Calculated properties

formula, symmetry, system, functional, surface energy γ [J/m2]
Li-Pt-Zn compound LiPtZn2, "F-43m, no. 216", (331) surface plane, r2SCAN+rVV10, 1.26
cesium calcium chloride (Cs2CaCl4), "Pbam, no. 55", (101) surface plane, r²SCAN, 0.19
La-Pd-Pt compound LaPdPt2, "R-3m, no. 166", (0001) surface plane, PBEsol, 1.41
platinum titanium nitride (Pt2Ti13N12), "I4/mmm, no. 139", (001) surface plane, r²SCAN, 0.70
CaSiTe3, R-3, (01-15) surface, r2SCAN+rVV10, 0.14
tantalum tungsten nitride (Ta6WN7), "P-6, no. 174", (10-10) surface plane, r²SCAN, 2.90
cesium silver telluride (CsAgTe), "P-1, no. 2", (001) surface plane, r2SCAN+rVV10, 0.27
La-Mg-Sn compound LaMgSn, "Pnma, no. 62", (112) surface plane, r²SCAN, 0.84